Simulation summary

| Compound | Case | Theory | Remark | Piezoelectric tensor component e$_{33}$ [C/m²] | Piezoelectric tensor component e$_{31}$ [C/m²] | Piezoelectric tensor component e$_{32}$ [C/m²] | Piezoelectric tensor component e$_{15}$ [C/m²] | Piezoelectric tensor component e$_{24}$ [C/m²] |
|---|---|---|---|---|---|---|---|---|
| Sr-doped polar orthorhombic (Pca2_1) Hf$_{0.5}$Zr$_{0.5}$O$_2$ with Sr on 3.12% of cation sites, compensating vacancies on 1.56% and uncompensated vacancies on 1.56% of the O sites | stress-free, one quasi-random Zr16Hf15SrO62 cell, single domain, axis 1 the long one and 3 along the polarization as counted from fluorite | DFT-LDA | not checked against measurements | -1.22 | -0.71 | -1.18 | 0.03 | 0.80 |
| polar o-HfO$_2$ co-doped on the cation sublattice with Ca (6.25%) and Ta (12.5%) | stress-free, one quasi-random Hf26Ta4Ca2O64 cell, single domain, axis 1 the long one and 3 along the polarization as counted from fluorite | DFT-LDA | not checked against measurements | -1.23 | -1.28 | -1.31 | -0.06 | 0.90 |
| Sn-alloyed polar Pca2₁ Hf$_{0.5}$Zr$_{0.5}$O$_2$ with Sn on 6.25% of cation sites | (111) film at +2% biaxial strain, one quasi-random Hf15Zr15Sn2O64 cell, single domain, axis 1 the long one and 3 along the polarization as counted from fluorite | DFT (PBEsol) | not checked against measurements | -1.92 | -3.26 | -2.12 | -0.52 | 0.61 |
| polar o-HfO$_2$ co-doped on the cation sublattice with La (3.12%) and V (3.12%) | stress-free, one quasi-random Hf30LaVO64 cell, single domain, axis 1 the long one and 3 along the polarization as counted from fluorite | hybrid DFT (HSE06) | not checked against measurements | -1.61 | -2.69 | -1.57 | -0.62 | 0.50 |